DFT results

An O atom (bonded to 3 Ga; to 2 Ga without the defect; 3.78 Å from the defect) at an O vacancy (charge +2; the missing O was bonded to 3 Ga; nearest metals Ga at 2.3 Å, Ga at 2.3 Å, Ga at 2.5 Å, Ga at 3.1 Å and Ga at 3.1 Å) in amorphous form of Ga$_2$O$_3$ was studied in LAK on r2SCAN geometries (remark: such values missed their lab check; a learned potential made the glass), where its ¹⁷O quadrupolar coupling constant C_Q equals 4.90 MHz.
Within LAK on r2SCAN geometries, an O atom (bonded to 1 In and 2 Ga; 2.73 Å from the defect) at interstitial H (charge +1; as a hydroxyl; nearest metals Ga at 2.3 Å, In at 2.5 Å, In at 2.5 Å, Ga at 2.6 Å and Ga at 2.8 Å) in amorphous oxide with a metal composition of In:Ga:Zn = 1:4:1 (remark: such values missed their lab check; a learned potential made the glass) is found to have a ¹⁷O quadrupolar coupling constant C_Q of 6.25 MHz.
Within DFT (r2SCAN), an O atom (bonded to 3 Ga; 3.88 Å from the defect) at an O vacancy holding one H (charge +1; as H on metal; the missing O was bonded to 1 Ga and 2 Zn; nearest metals Zn at 2.0 Å, Ga at 2.1 Å, Zn at 2.3 Å, Ga at 2.9 Å and Ga at 3.2 Å) in amorphous GaZnO_x (Ga/Zn = 1/1) (remark: such values missed their lab check; a learned potential made the glass) is found to have a ¹⁷O quadrupolar coupling constant C_Q of 5.36 MHz and a η (EFG) of 0.45.
An O atom (bonded to 4 Zn; 2.73 Å from the defect) at interstitial H (charge -1; as H on metal; nearest metals Zn at 1.7 Å, Zn at 1.7 Å, Zn at 2.1 Å, Zn at 2.6 Å and In at 3.1 Å) in amorphous InZnO_x (In/Zn = 1/5) was studied in LAK on r2SCAN geometries (remark: such values missed their lab check; a learned potential made the glass; usually not the lowest form at this charge; the sign means little, as η is near 1), where its ¹⁷O quadrupolar coupling constant C_Q equals -0.99 MHz.
Within DFT (r2SCAN), an O atom (bonded to 1 Ga and 2 Zn; 3.96 Å from the defect) at interstitial H (charge +1; as a hydroxyl; nearest metals Zn at 2.4 Å, Ga at 2.5 Å, Zn at 2.6 Å, Ga at 2.6 Å and Zn at 2.8 Å) in amorphous GaZnO_x (Ga/Zn = 1/5) (remark: such values missed their lab check; a learned potential made the glass) is found to have a ¹⁷O quadrupolar coupling constant C_Q of 4.93 MHz and a η (EFG) of 0.69.
Within HSE06 on r2SCAN geometries, an O atom (bonded to 3 In and 1 Ga at 1.97 to 2.24 Å) in amorphous oxide with a metal composition of In:Ga:Zn = 1:2:1 (pristine, quenched model 8) (remark: such values missed their lab check; a learned potential made the glass) is found to have a ¹⁷O quadrupolar coupling constant C_Q of 2.17 MHz.
An O atom (bonded to 2 In and 2 Zn; 3.18 Å from the defect) at interstitial H (charge -1; as a hydroxyl; nearest metals Zn at 2.5 Å, Ga at 2.7 Å, In at 2.7 Å, Zn at 2.7 Å and In at 2.9 Å) in amorphous oxide with a metal composition of In:Ga:Zn = 3:1:1 was studied in LAK on r2SCAN geometries (remark: such values missed their lab check; a learned potential made the glass; it may ionize in a larger cell; metals trap two of the electrons, and in HSE06 such forms are almost never as stable as charge +1; the sign means little, as η is near 1), where its ¹⁷O quadrupolar coupling constant C_Q equals -1.37 MHz.
An O atom (bonded to 3 In; 3.10 Å from the defect) at an O vacancy holding one H (charge -1; as H on metal; the missing O was bonded to 3 In and 1 Ga; nearest metals Ga at 1.8 Å, In at 2.2 Å, In at 2.4 Å, In at 2.7 Å and Ga at 2.8 Å) in amorphous InGaO_x (In/Ga = 1/2) was studied in LAK on r2SCAN geometries (remark: such values missed their lab check; a learned potential made the glass; metals trap two of the electrons, and in HSE06 such forms are almost never as stable as charge +1; includes a lasting rearrangement of the glass), where its ¹⁷O quadrupolar coupling constant C_Q equals 5.15 MHz.
Within DFT (r2SCAN), an O atom (bonded to 3 Ga; 2.81 Å from the defect) at an O vacancy with one H 2.2 Å away (charge -1; as H on metal; the missing O was bonded to 2 Ga and 1 Zn; the metals nearest to the vacant site are Ga at 1.4 Å, Ga at 1.6 Å, Zn at 2.4 Å, Ga at 2.7 Å and Zn at 3.1 Å) in amorphous GaZnO_x (Ga/Zn = 5/1) (remark: such values missed their lab check; a learned potential made the glass; metals trap two of the electrons) is found to have a ¹⁷O quadrupolar coupling constant C_Q of 5.30 MHz and a η (EFG) of 0.37.
An O atom (bonded to 3 In and 1 Zn; 2.61 Å from the defect) at interstitial H (charge -1; as H on metal; nearest metals In at 1.9 Å, In at 1.9 Å, In at 2.5 Å, In at 3.1 Å and In at 3.4 Å) in amorphous InZnO_x (In/Zn = 2/1) was studied in HSE06 on r2SCAN geometries (remark: such values missed their lab check; a learned potential made the glass; the structure isn't a minimum in HSE06; usually not the lowest form at this charge; includes a lasting rearrangement of the glass), where its ¹⁷O quadrupolar coupling constant C_Q equals 3.51 MHz.
An O atom (bonded to 3 In and 1 Ga; 3.15 Å from the defect) at interstitial H (charge -1; as a hydroxyl; nearest metals In at 2.6 Å, In at 2.6 Å, In at 2.8 Å, In at 2.9 Å and Zn at 2.9 Å) in amorphous oxide with a metal composition of In:Ga:Zn = 10:1:1 was studied in HSE06 on r2SCAN geometries (remark: such values missed their lab check; a learned potential made the glass; metals trap two of the electrons, and in HSE06 such forms are almost never as stable as charge +1; includes a lasting rearrangement of the glass), where its ¹⁷O quadrupolar coupling constant C_Q equals -3.21 MHz.
An O atom (bonded to 1 In and 2 Ga at 1.80 to 2.18 Å) in amorphous InGaO_x (In/Ga = 1/1) (pristine, quenched model 6) was studied in DFT (r2SCAN) (remark: such values missed their lab check; a learned potential made the glass), where its ¹⁷O quadrupolar coupling constant C_Q equals 5.27 MHz and its η (EFG) equals 0.72.
An O atom (bonded to 1 In and 3 Ga; 2.73 Å from the defect) at an O vacancy holding two H (charge +2; as one H on metal and a hydroxyl; the missing O was bonded to 3 Ga; nearest metals Ga at 1.9 Å, Ga at 2.2 Å, Ga at 2.3 Å, In at 3.5 Å and Ga at 3.7 Å) in amorphous In-Ga oxide (In:Ga = 1:5) was studied in LAK on r2SCAN geometries (remark: such values missed their lab check; a learned potential made the glass), where its ¹⁷O quadrupolar coupling constant C_Q equals 4.08 MHz.
Within DFT (r2SCAN), an O atom (bonded to 2 In and 2 Ga; 3.55 Å from the defect) at an O vacancy (charge +2; the missing O was bonded to 1 In, 2 Ga and 1 Zn; nearest metals In at 2.0 Å, Ga at 2.0 Å, Zn at 2.2 Å, Ga at 2.4 Å and Ga at 3.4 Å) in amorphous oxide with a metal composition of In:Ga:Zn = 2:3:1 (remark: such values missed their lab check; a learned potential made the glass; includes a lasting rearrangement of the glass) is found to have a ¹⁷O quadrupolar coupling constant C_Q of 2.01 MHz and a η (EFG) of 0.80.
Within HSE06 on r2SCAN geometries, an O atom (bonded to 2 In and 2 Zn at 1.89 to 2.45 Å) in amorphous InZnO_x (In/Zn = 5/1) (pristine, quenched model 6) (remark: such values missed their lab check; a learned potential made the glass) is found to have a ¹⁷O quadrupolar coupling constant C_Q of 3.46 MHz.
Within LAK on r2SCAN geometries, an O atom (bonded to 2 In and 1 Zn; 3.73 Å from the defect) at interstitial H (charge -1; as a hydroxyl; nearest metals In at 2.6 Å, Zn at 2.6 Å, Zn at 2.6 Å, In at 2.7 Å and In at 2.8 Å) in amorphous oxide with a metal composition of In:Ga:Zn = 2:1:2 (remark: such values missed their lab check; a learned potential made the glass; it may ionize in a larger cell; metals trap two of the electrons, and in HSE06 such forms are almost never as stable as charge +1) is found to have a ¹⁷O quadrupolar coupling constant C_Q of 2.78 MHz.